First-principles data

Ti2TaAl3 in Cmmm, (010) surface, 5.9 Å film
functional: PET-OMAD-S (machine-learned potential)
E_surf: 1.75 J m⁻²

ZnNi2V (1 1 0) in P4/mmm, film thickness 9.0 Å
functional: DFT (LDA)
remark: doubtful: it includes the strain energy of another functional's geometry
E_surf: 2.58 J m⁻²

NiTiP (0 0 1) in Pnma, film thickness 3.4 Å
functional: DFT-PBEsol
E_surf: 2.44 J m⁻²

Mn2Co3Ge in P-3m1, (10-10) surface, 10.4 Å film
functional: DFT-PBEsol
E_surf: 2.72 J m⁻²

InCoSc3 (10-10) in P6_3/mmc, film thickness 17.7 Å
functional: GAM
remark: doubtful: it includes the strain energy of another functional's geometry
E_surf: 1.17 J m⁻²

BiSnInMg (1 1 0) in P4mm, film thickness 14.6 Å
functional: r2SCAN+SOC
remark: doubtful: it includes the strain energy of another functional's geometry
E_surf: 0.35 J m⁻²

InTi2N (11-20) in R-3m, film thickness 9.2 Å
functional: DFT (LDA)
remark: doubtful: it includes the strain energy of another functional's geometry
E_surf: 2.15 J m⁻²

GaBiO3 (0 0 1) in P2_1/c, film thickness 11.3 Å
functional: DFT-r2SCAN
E_surf: 0.47 J m⁻²

Ga3CuSc2 (11-20) in P3m1, film thickness 4.2 Å
functional: DFT-HSE06
remark: doubtful: it includes the strain energy of another functional's geometry
E_surf: 1.46 J m⁻²

Nb3TaTi2 (0 1 0) in P-1, film thickness 5.3 Å
functional: SOGGA
remark: doubtful: it includes the strain energy of another functional's geometry
E_surf: 2.61 J m⁻²

Cu4Ag2Pt (11-20) in R3m, film thickness 4.1 Å
functional: DFT-PBEsol
E_surf: 1.68 J m⁻²

NiV (0 0 1) in P4/nmm, film thickness 10.8 Å
functional: WC
remark: doubtful: it includes the strain energy of another functional's geometry
E_surf: 3.54 J m⁻²

Bi2InY (1 1 0) in P4/mmm, film thickness 11.8 Å
functional: PET-OMat-S (machine-learned potential)
E_surf: 0.39 J m⁻²

InCu2Ag2 (10-11) in R-3m, film thickness 5.0 Å
functional: DFT-r2SCAN
E_surf: 0.71 J m⁻²

PtNi2Cu3 in P3m1, (11-20) surface, 5.2 Å film
functional: DFT-PBEsol
E_surf: 2.19 J m⁻²

Sc4S in R-3m, (10-11) surface, 8.8 Å film
functional: HSE12s
remark: doubtful: it includes the strain energy of another functional's geometry
E_surf: 0.94 J m⁻²

Cu2Pd6Ge (10-10) in P-62m, film thickness 12.5 Å
functional: HSE03
remark: doubtful: it includes the strain energy of another functional's geometry
E_surf: 1.25 J m⁻²

ZnHgMgS3 (0 1 0) in Imm2, film thickness 8.0 Å
functional: PET-OMat-S (machine-learned potential)
E_surf: 0.35 J m⁻²

Y3Se2S2 (0 0 1) in C2/m, film thickness 6.8 Å
functional: BEEF-vdW
remark: doubtful: it includes the strain energy of another functional's geometry
E_surf: 0.53 J m⁻²

SnPb2STe2 (11-20) in P3m1, film thickness 6.6 Å
functional: DFT-r2SCAN
E_surf: 0.36 J m⁻²

TlYSSe (11-20) in P6_3mc, film thickness 6.0 Å
functional: HISS
remark: doubtful: it includes the strain energy of another functional's geometry
E_surf: 0.66 J m⁻²

Al2InPd8 (1 0 0) in C2/m, film thickness 19.3 Å
functional: HSE12
remark: doubtful: it includes the strain energy of another functional's geometry
E_surf: 1.61 J m⁻²

ZnCs2Si (0 1 0) in Cmcm, film thickness 15.5 Å
functional: PET-MAD-S 1.6 (machine-learned potential)
E_surf: 0.35 J m⁻²

B5As3Sb2 (1 0 0) in C2, film thickness 11.7 Å
functional: TM
remark: doubtful: it includes the strain energy of another functional's geometry
E_surf: 1.66 J m⁻²